DFT results

Formula; Space group; Theory; G [GPa]; E [GPa]; lab value
Ta7Te4Se9; R3; r²SCAN; 37; 91; -
NaTa7W6Bi2; P4/mmm, No. 123; r²SCAN; 42; 114; -
LaI; P63/mmc, No. 194; r2SCAN+rVV10; 34; 82; -
La2Pd6B; R-3m; r²SCAN; 29; 82; -
BaNi3As2; C2/m; r²SCAN; 25; 68; -
Hf3Nb2Si3; P63/mcm, No. 193; r²SCAN; 91; 231; -
Ba2Ta7O9S; P4mm, No. 99; r²SCAN; 92; 228; -
Y5Ni2Au3Pb5; Imm2, No. 44; r²SCAN; 36; 94; -
Ti3N4; C2/m; r²SCAN; 140; 348; -
Rb4Sr2Ta3NbO14; Amm2, No. 38; r²SCAN; 53; 133; -
Nb4Mo2C5; C2/m; r²SCAN; 154; 383; -
ZnBeO2; I-42d, No. 122; r²SCAN; 89; 229; -
ScInO3; Ibca, No. 73; r²SCAN; 70; 187; -
Hf5GaGe3; P63/mcm, No. 193; r²SCAN; 85; 211; -
Hf4Ti2C2N3; C2/m, No. 12; GGA-PBEsol; 151; 371; -
RbBa3TaO6; R-3c, No. 167; r²SCAN; 35; 90; -
SrMgSbF; R-3m, No. 166; r2SCAN+rVV10; 25; 64; -
YHfRu2; P4/mmm, No. 123; r²SCAN; 75; 194; -
SrTh3RuS3; P4/mmm; r2SCAN+rVV10; 41; 106; -
NaV2O4; Pmmn, No. 59; r2SCAN+U; 43; 110; -
CaSiN2; I-42d, No. 122; r2SCAN+rVV10; 86; 216; -
cubic As4O6; -; r2SCAN+rVV10; 11; 27; As4O6 (amorphous): shear modulus = 4.5 GPa, Young's modulus = 11.9 GPa
Mo11Re2Ge2; I4/mmm; r²SCAN; 137; 349; -
NaTaN2; Pna21, No. 33; r²SCAN; 39; 98; -